Simulation summary

According to HSE06, a (001)-oriented surface of Ca₂PtAs₂ [C2/m, #12] (t_film = 9.6 Å) has a D(E) averaged from about 0.2 eV below to about 0.2 eV above EF of 0.386 states/eV per atom.
At the LDA level, the (100) surface of Ir3Co [I4/mmm] (3.7 Å film) shows a D(E) averaged from about 0.2 eV below to about 0.2 eV above EF of 1.935 states/eV per atom, a spin polarization P close to the Fermi level of -15.30 % and a maximum local spin moment of 1.609 Bohr magnetons.
At the HSE06 level, a (001)-oriented film of CoNi₂ (film thickness ~12 Å, {111}-oriented with respect to the parent cubic axes, Pt in place of the outermost Ni) shows a D(E) averaged from about 0.2 eV below to about 0.2 eV above EF of 0.253 states/eV per atom, a spin polarization P close to the Fermi level of -22.20 % and a maximum local spin moment of 2.119 Bohr magnetons.
According to r²SCAN+rVV10, a (101)-oriented surface of Ti₂Co₂In [P4/mbm, #127] (t_film = 10.7 Å) has a D(E) averaged from about 0.2 eV below to about 0.2 eV above EF of 0.789 states/eV per atom.
At the TM level, 1T-Ta₂CS₂ [P3̄m1, #164] shows a D(E) averaged from about 0.2 eV below to about 0.2 eV above EF of 0.254 states/eV per atom.
At the r2SCAN level, the (100) surface of LaIr2GeSi [I4mm] (12.4 Å film) shows a D(E) averaged from about 0.2 eV below to about 0.2 eV above EF of 0.390 states/eV per atom.
According to r2SCAN, a (110)-oriented surface of Ti₃MoRh₂ [P4/mmm, #123] (t_film = 8.8 Å) has a D(E) averaged from about 0.2 eV below to about 0.2 eV above EF of 0.805 states/eV per atom.
At the r2SCAN level, a (001)-oriented surface of Sr₂AlO₄ [I4/mmm, #139] (t_film = 6.2 Å) shows a D(E) averaged from about 0.2 eV below to about 0.2 eV above EF of 1.079 states/eV per atom.